Calculated properties

compound & space group & system & method & energy of formation [eV] \\
\hline
AuCu3-type In3Sc & - & neutral Sc vacancy defect, Sc-rich & r²SCAN & 1.53 \\
trigonal Al3Ca3O14SbSi2 & P321, trigonal & neutral Si vacancy defect, Si-rich & r²SCAN & 12.59 \\
orthorhombic B4Fe2Mo & Immm, orthorhombic & neutral B vacancy defect, 4i, frac. coords. 0 0 0.43, μ_B at the B-rich limit & r²SCAN & 0.65 \\
lautite (AsCuS) & - & neutral Cu vacancy defect, Cu-rich & r²SCAN & 0.40 \\
SrMg(SO4)2 & R-3 & neutral Mg vacancy, Mg-rich & r²SCAN & 11.20 \\
orthorhombic Sc2Se2Te & Immm, orthorhombic & neutral Sc vacancy defect, Sc-rich & r2SCAN+rVV10 & 6.28 \\
tetragonal Bi2O2Te & I4/mmm, tetragonal & neutral O vacancy defect, O-rich & r²SCAN & 3.38 \\
Ni3V2O8 & Cmce & neutral V vacancy, V-rich & r2SCAN+U & 11.68 \\
tetragonal Bi2O2Se & I4/mmm, tetragonal & neutral O vacancy defect, O-rich & r²SCAN & 3.58 \\
CuFeO(PO4) & Pnma & neutral O vacancy, site 4c at 0.42 0.25 0.37, O-rich & r2SCAN+U & 3.34 \\
tetragonal BaMn2O5Y & P4/mmm, tetragonal & neutral Mn vacancy defect, Mn-rich & r2SCAN+U & 2.76 \\
CGaTi2 MAX phase & P63/mmc, hexagonal & neutral Ti vacancy defect, Ti-rich & r²SCAN & 5.47 \\
marcasite FeS2 & Pnnm, orthorhombic & neutral S vacancy defect, S-rich & r²SCAN & 3.24 \\
tetragonal Ge3Ta5 & I4/mcm, tetragonal & neutral Ta vacancy defect, 4b position, fractional coordinates (0, 0.5, 0.25), tantalum-rich conditions & r²SCAN & 2.10 \\
ε-Al8Fe5 & - & neutral Al vacancy defect, 24g (0.19, 0.19, 0.46), aluminum-rich growth & r²SCAN & 0.31 \\
Cr5Ge3 & I4/mcm & neutral Cr vacancy, site 4b at 0 0.5 0.25, Cr-rich & r²SCAN & 0.44 \\
D03 TaW3 & - & neutral W vacancy defect, W-rich growth conditions, 8c site at fractional coordinates (0.25, 0.25, 0.25) & r²SCAN & 3.90 \\
Ti2Ni9Rh & P4/mmm & neutral Ni vacancy, site 1c at 0.5 0.5 0, Ni-rich & r²SCAN & 1.48 \\
tetragonal SiTeZr & P4/nmm, tetragonal & neutral Zr vacancy defect, Zr-rich & r2SCAN+rVV10 & 4.99 \\
monoclinic Cu3NiO9P2 & P21/c, monoclinic & neutral Cu vacancy defect, 4e site (0.26, 0.19, 0.25), under Cu-rich conditions & r2SCAN+U & 3.11 \\
orthorhombic BaLu2O4 & Pnma, orthorhombic & neutral O vacancy defect, O-rich growth conditions, 4c site at fractional coordinates (0.29, 0.25, 0.85) & r²SCAN & 7.02 \\
tetragonal O6Sc2Sr3 & I4/mmm, tetragonal & neutral Sr vacancy defect, 4e site (0, 0, 0.18), under Sr-rich conditions & r²SCAN & 7.45 \\
CsCl-type GaIr & - & neutral Ir vacancy defect, Ir-rich & r²SCAN & -0.33 \\
rhombohedral Al6C3N2 & R-3m, rhombohedral & neutral N vacancy defect, N-rich & r²SCAN & 4.59 \\